Calculated properties

the gas-phase dissociation Re(O)H → ReH + O by CCSD(T)//ωB97X-D3(BJ) (remark: not checked against measurements; some of this molecule's thresholds have a large triples correction; includes a large, rough spin-orbit shift; a ground state's spin is unsure) -> ΔE_diss(0 K) 6.34 eV
beta-Si3N4 (0001) with 6.0 OH and 6.0 NH groups per nm², acetylacetone (enol) adsorbed, A = 1.50 nm² per cell by transition-state theory on r2SCAN+rVV10 (remark: not checked against measurements; the slab has a lower form) -> kB T² d ln k_des/dT for molecular desorption at 250 °C 0.68 eV, log10 of the prefactor of molecular desorption in s⁻¹ at 250 °C 17.1, log10 of the first-order rate constant for molecular desorption in s⁻¹ at 150 °C 9.0, log10 of the first-order rate constant for molecular desorption in s⁻¹ at 250 °C 10.6, log10 of the first-order rate constant for molecular desorption in s⁻¹ at 350 °C 11.6, log10 of the first-order rate constant for molecular desorption in s⁻¹ at 450 °C 12.3
a-Al2O3/a-In3GaZn2O8 interface with a nearby oxygen vacancy, interface 2, depth 5.2 Å into a-Al2O3, 3 aluminum neighbors by hybrid DFT (HSE06) (remark: one site in one model; one charge is only metastable; the defect moves or rebonds away from this site; a lower structure may be missing; this method missed its lab check) -> Fermi level above the amorphous In3GaZn2O8 VBM at which charge states +2 and +1 have equal formation energy 5.34 eV, trap depth below the conduction band of amorphous In3GaZn2O8, +2/+1 transition -3.07 eV, Fermi level above the amorphous Al2O3 VBM at which charge states +2 and +1 have equal formation energy 5.59 eV, trap depth below the conduction band of amorphous Al2O3, +2/+1 transition -0.15 eV, Fermi level above the amorphous In3GaZn2O8 VBM at which charge states +2 and 0 have equal formation energy 4.08 eV, trap depth below the conduction band of amorphous In3GaZn2O8, +2/0 transition -1.81 eV
iPrOH adsorbed on bare α-quartz SiO2(0001), closed by siloxane bridges, molecular adsorbate, areal density 0.70 nm⁻² by HSE06-D3//r2SCAN+rVV10 (remark: not checked against measurements) -> Ead (negative values indicate attraction to the surface) -0.35 eV